Simulation summary

According to PBE+D4, BaHgF2Cl2 in R-3m has a cell volume per atom of 26.1 Å³/atom.
At the PBE+D3(BJ) level, MoSeTe in P-6m2 shows a hole effective mass (harmonic mean over directions) of 0.786 mₑ, a G_Hill of 41.42 GPa, an isotropic Young's modulus in the Voigt–Reuss–Hill (VRH) scheme of 98.50 GPa, an elastic tensor component C11 of 161.0 GPa and an elastic tensor component C12 of 35.01 GPa.
At the GGA-PBE level, Pd5NiTe6 in P-3m1 (uniaxially strained by -0.75% along [0001]) shows a cell volume per atom of 21.4 Å³/atom.
According to PBE+D3(BJ), Mo2S3Se in P3m1 has a cell volume per atom of 17.8 Å³/atom.
According to GGA-PBEsol, K3NaS2O8 in P-3m1 has a lattice constant a of 5.668 Å, a lattice constant c of 7.293 Å, a crystallographic density Dx of 2.720 g/cm³, a mean nearest-neighbour distance of 1.806 Å, a shortest K–neighbor distance in the first coordination shell of 2.587 Å and a distance from K to its farthest first-shell neighbor of 2.897 Å. In experiments on it, a = 5.68, c = 7.309 Å (glaserite) and the density is 2.7 g/cm³ (glaserite (aphthitalite)).
At the MACE-MPA-0 (machine-learned potential) level, KBiZrTiO6 in Cm shows a G_Hill of 28.61 GPa, an isotropic Young's modulus in the Voigt–Reuss–Hill (VRH) scheme of 74.32 GPa, a Poisson's ratio (Hill) of 0.299, a longitudinal wave speed cL in a polycrystal of 4.701 km s⁻¹, a transverse sound velocity vt of the polycrystalline aggregate of 2.518 km s⁻¹ and a θD from elastic constants of 320.8 K.
According to GGA-PBE, BaMgF4 in Pmn2_1 has an E_f of -3.51 eV atom⁻¹.
According to CHGNet 0.3.0+D3(BJ) (machine-learned potential), HfZrO4 in P2_1 (-2.4% isotropic strain within the (001) plane) has an E(ε) − E(0) of 12.02 meV per atom and an average of the two in-plane principal stresses (tension taken as positive) of -6.823 GPa.
At the PET-OMAD-S (machine-learned potential) level, ScInN2 in Cm (uniaxially strained by -3.6% along [100]) shows an E(ε) − E(0) of 12.36 meV per atom and a uniaxial stress (tension positive) of -9.745 GPa.
According to GGA-PBE, TiGeO4 in Cmmm (remark: without LO-TO splitting) has a highest optical phonon frequency at Γ of 771 cm⁻¹.
According to r2SCAN+D3(BJ), CaZnAsI in P3m1 has a calculated smallest direct gap of 0.166 eV.
According to GGA-PBEsol, FeCo4Ni in P3m1 (+1% isotropic strain within the (0001) plane) has an εzz (z normal to the (0001) plane) of -0.538 %.
According to GGA-PBEsol, In3ScO6 in R3 (-2.25% isotropic strain within the (0001) plane) has an E(ε) − E(0) of 13.16 meV per atom and an average of the two in-plane principal stresses (tension taken as positive) of -7.318 GPa.
According to LDA, PtNi2 in I4/mmm has a magnetic moment per atom of 0.55 μ_B/atom.
At the GGA-PBE level, LiAuB2Si2 in P-3m1 shows a crystallographic density Dx of 5.769 g/cm³, a mean nearest-neighbour distance of 2.246 Å, a lattice constant a of 3.451 Å, a lattice constant c of 7.864 Å and a mean Au-site bond distance (CN = 12) of 2.895 Å.
According to AM05, Ag2MnN2 in P-3m1 has a magnetic moment per atom of 0.47 μ_B/atom.